First-principles data

Re5CoAl3 [Fmm2] by r2SCAN meta-GGA -> density 14.41 g/cm³, energy above competing phases 73 meV/atom, cohesive energy 6.16 eV/atom, states at Fermi level 0.25 per eV per atom
CoMnF8 [C2/m] by r2SCAN+U -> density 3.80 g/cm³
Na2AgI4 [C2/m] by r2SCAN meta-GGA -> density 4.29 g/cm³, energy above competing phases 27 meV/atom, cohesive energy 2.35 eV/atom
RbPdF6 [R-3] by r2SCAN meta-GGA -> density 4.18 g/cm³, energy above competing phases -16 meV/atom, cohesive energy 3.06 eV/atom, states at Fermi level 0.64 per eV per atom
Mg2ZnN2 [I4/mmm] by BEEF-vdW -> density 2.85 g/cm³
HfMoO4(TeO3) [P3] by r2SCAN+rVV10 -> density 4.82 g/cm³, energy above competing phases 56 meV/atom, cohesive energy 5.80 eV/atom
Ba2GaSi3 [R32] by r2SCAN meta-GGA -> density 4.52 g/cm³, energy above competing phases 56 meV/atom, cohesive energy 3.94 eV/atom, states at Fermi level 0.37 per eV per atom
Co3PtN [Pm-3m] by r2SCAN meta-GGA -> density 11.77 g/cm³, energy above competing phases 58 meV/atom, cohesive energy 4.97 eV/atom, states at Fermi level 0.86 per eV per atom